Computed values

Ca₂Sr₃Te₆Y (space group C2/m) was studied in r²SCAN+rVV10, where its shortest Y–Te bond length equals 3.12 Å, its shortest Ca–Te bond length equals 3.16 Å and its shortest Sr–Te bond length equals 3.27 Å.
Bi₃GePd₁₂ (space group P4/mmm) was studied in r2SCAN meta-GGA, where its shortest Pd–Ge bond length equals 2.72 Å, its NN Pd–Pd separation equals 2.72 Å and its shortest Pd–Bi bond length equals 2.88 Å.
Ge₂Pd₃Y₂ (space group C2/m) was studied in r2SCAN meta-GGA, where its shortest Pd–Ge bond length equals 2.59 Å and its shortest Y–Ge bond length equals 2.94 Å.
Within r²SCAN+rVV10, C₁₆H₁₃FN₂O₂ (space group P1̄) is found to have a shortest H–N bond length of 1.02 Å, a shortest C–H bond length of 1.08 Å, a shortest C–N bond length of 1.16 Å, a shortest C–O bond length of 1.23 Å, a NN C–C separation of 1.35 Å and a shortest C–F bond length of 1.35 Å.
Within r2SCAN meta-GGA, GaMg₆Zn₂ (space group Immm) is found to have a NN Zn–Zn separation of 2.45 Å, a shortest Mg–Zn bond length of 2.68 Å and a shortest Mg–Ga bond length of 2.86 Å.
Within r2SCAN meta-GGA, NP₃S₄Y₈ (space group R3̄m) is found to have a shortest Y–N bond length of 2.57 Å, a shortest Y–P bond length of 2.73 Å and a shortest Y–S bond length of 2.79 Å.
Within r2SCAN meta-GGA, Au₆Ca₂La (space group P6/mmm) is found to have a NN Au–Au separation of 2.70 Å, a shortest Ca–Au bond length of 3.27 Å and a shortest La–Au bond length of 3.28 Å.
BaO₄Se (space group P2₁/c) was studied in r2SCAN meta-GGA, where its shortest Se–O bond length equals 1.64 Å and its shortest Ba–O bond length equals 2.72 Å.
Within r2SCAN meta-GGA, BaGaO₈P₂ (space group C2/m) is found to have a shortest P–O bond length of 1.52 Å, a shortest Ga–O bond length of 1.94 Å and a shortest Ba–O bond length of 2.77 Å.
CuCmO₂ (space group R3̄m) was studied in r2SCAN meta-GGA, where its shortest Cu–O bond length equals 1.80 Å and its dNN(Cm–O) equals 2.37 Å.
F₂O₄Rb₅Tc (space group Amm2) was studied in r2SCAN meta-GGA, where its shortest Tc–O bond length equals 1.83 Å, its shortest Rb–O bond length equals 2.74 Å and its shortest Rb–F bond length equals 2.75 Å.
Ca₂Cs₂NpO₆ (space group C2/m) was studied in r²SCAN+U, where its shortest Np–O bond length equals 2.08 Å, its shortest Ca–O bond length equals 2.37 Å and its shortest Cs–O bond length equals 3.02 Å.
Within r2SCAN meta-GGA, CaHfPt₂ (space group P4/mmm) is found to have a shortest Hf–Pt bond length of 2.79 Å and a shortest Ca–Pt bond length of 3.17 Å.
Within r2SCAN meta-GGA, YbNi2Si2 (space group I4/mmm) is found to have a shortest Ni–Si bond length of 2.28 Å and a shortest Yb–Si bond length of 3.03 Å.
As₅AuLa₆ (space group C2/m) was studied in r²SCAN+rVV10, where its shortest La–As bond length equals 2.98 Å and its shortest La–Au bond length equals 3.19 Å.
Within r²SCAN+U, Cu₃LaO₆Sr₂ (space group P4/mmm) is found to have a shortest Cu–O bond length of 1.81 Å, a shortest La–O bond length of 2.51 Å and a shortest Sr–O bond length of 2.74 Å.